DFT results

* Cu4Bi3SbS8 in Pm: r²SCAN hole mass (harmonic mean over directions) 1.389 m_e, energy of mixing from CuBiS2 and CuSbS2 in the Pnma structure 1.453 meV/atom
* Fe2Co3Ag3 in P4mm: PBEsol density of states within about 0.4 eV of the Fermi level 0.875 states/eV per atom, spin polarisation near the Fermi level -59.26 %, largest spin moment on one atom 2.860 μB
* ordered PtS0.5Se1.5 in P3m1, Sb replacing Se (site 3 of 3), 8.33% Sb: LDA (remark: doubtful: the average over energy may be far from the value at the Fermi level itself, and can even change the other way) density of states within about 0.4 eV of the Fermi level 0.250 states/eV per atom
* Hf2Ni2Al in P4/mbm: MACE-MPA-0 (machine-learned potential) shear modulus (Hill average) 54.74 GPa, Young's modulus (Hill average) 145.2 GPa, elastic constant C11 180.7 GPa, elastic constant C12 111.9 GPa, elastic constant C13 115.8 GPa, elastic constant C33 211.2 GPa